Computed values

Formula & Space group & System & Method & Remark & Result \\
\hline
ordered InP0.4Sb0.6 & Immm & - & PBEsol & - & lowest optical phonon at the zone centre (negative if imaginary) 19.27 cm⁻¹ \\
intermetallic Ba3Zn2Sn2Pb2 & Cm & - & PET-OMAD-S (machine-learned potential) & - & formation energy -0.48 eV/atom \\
La2SbTe3 & P4/nmm & P(Te) (site 1 of 3), 16.7% P doping & r²SCAN & - & density of states within about 0.4 eV of the Fermi level 0.205 states/eV per atom \\
Ag2AsS3 (0 1 0) & Imm2 & film thickness 17.1 Å & PBEsol & - & calculated band gap 0.00 eV \\
Sc2GeTe & R-3m & Sb(Te), sublattice concentration 1/7 & r²SCAN & - & density of states within about 0.4 eV of the Fermi level 0.234 states/eV per atom \\
zeta-Fe2N-type ditungsten carbide & - & vanadium-for-W substitution, sublattice concentration 1/16 & TM & doubtful: it includes the strain energy of another functional's geometry & substitution energy -1.03 eV \\
zinc cyanamide & R-3m & - & r²SCAN & - & lattice constant a 3.240 Å; lattice constant c 14.03 Å \\
Sc2MnRh3 & P-3m1 & (11-20) surface, 8.8 Å film & AM05 & - & work function 3.69 eV \\
Ba2La2CoTe2O12 & R-3 & neutral Te vacancy, 38-atom cell & r²SCAN & doubtful: the run may have ended in a false, metastable or unconverged electronic or spin state & calculated widest gap near the Fermi level 0.611 eV; calculated gap between filled and empty levels 0.000 eV \\
intermetallic Pd6Al5 (0 0 1) & Immm & film thickness 6.4 Å & r²SCAN+rVV10+SOC & - & work function 4.84 eV \\
intermetallic Zr3Cr8Al & P3m1 & W(Zr) (next to 12 Cr and 4 Zr), sublattice concentration 1/9 & r²SCAN-L & - & density of states within about 0.4 eV of the Fermi level 0.988 states/eV per atom \\
intermetallic NbNiCuAl (1 1 0) & F-43m & film thickness 10.6 Å & optB86b-vdW & doubtful: it includes the strain energy of another functional's geometry & surface energy 2.03 J/m2 \\
CaPd2PAs & I4mm & Sn(As), sublattice concentration 1/9 & MS1 & - & density of states within about 0.4 eV of the Fermi level 0.403 states/eV per atom \\
B2NP (1 1 0) & Pmc2_1 & film thickness 10.0 Å & HLE17 & - & electron affinity 4.90 eV \\
zinc sulfide & P3m1 & Be(Zn) (site 5 of 8), sublattice concentration 1/24 & HSE06 & - & lattice constant a 3.818 Å; lattice constant c 24.98 Å; mean distance from the doped site to its 4 nearest neighbours 2.160 Å; change in volume per atom -1.313 % \\
NpAl4 & Imma & - & PBEsol+D3(BJ) & not the ground state & calculated band gap 0.00 eV \\